Simulation summary

Q: What does r2SCAN give for Ba3TiO5 (barium titanium oxide) [I4/mcm]?
A: The hole mass (in the ab plane) is 0.97 m_e.

Task: estimate the r2SCAN result for Sc6AuC4 (scandium gold carbide) [Cmcm].
Answer: nearest neighbours (Sc–C) 2.17 Å and nearest neighbours (Sc–Au) 2.77 Å

Q: What does r2SCAN give for BaNbF6 (barium niobium fluoride) [R-3m]?
A: The effective density of valence states at 300 K is 2.5e+21 per cm³.

Task: estimate the r2SCAN result for PdAuZnAl intermetallic [F-43m].
Answer: permittivity at 633 nm (ε1) -10 and permittivity at 633 nm (ε2) 1.4

Q: What does r2SCAN+rVV10 give for ITaTe4 [P-1]?
A: The mean electron effective mass is 0.86 m_e.

Q: What does r2SCAN give for Li2SrNiH8 [P-3m1]?
A: The distance to the next valence band is 2.07 eV.

Q: What does r2SCAN give for Ba5Mg2Zn intermetallic [Pbam]?
A: The nearest neighbours (Ba–Zn) is 3.36 Å and the nearest neighbours (Ba–Mg) is 3.74 Å.

Task: estimate the r2SCAN result for Ga3GePtRhSc3 [P-6].
Answer: mean interband ε2 from 800 to 2500 nm 24

Q: What does r2SCAN+U shifted to the HSE06 gap give for Zn2TaMoO6 (zinc tantalum molybdenum oxide) [P2_1/m]?
A: The refractive index at long wavelengths is 2.31, the electronic permittivity is 5.35, the refractive index at 589 nm is 2.44, the birefringence at long wavelengths is 0.127, the birefringence at 589 nm is 0.184 and the onset of direct absorption at 1 per μm is 2.85 eV.

Task: estimate the r2SCAN+rVV10 result for CdClF6P [P1].
Answer: electron mass (along a) 0.31 m_e, electron mass (at 18° from the normal to the ab plane) 0.88 m_e and electron mass (at 21° from b) 0.98 m_e

Task: estimate the r2SCAN result for Sr2BiZrO6 (strontium bismuth zirconium oxide) [P2_1/c].
Answer: theoretical band gap with spin-orbit coupling 0.00 eV

Task: estimate the r2SCAN result for AsBePSi [I2_12_12_1].
Answer: mean electron effective mass 0.38 m_e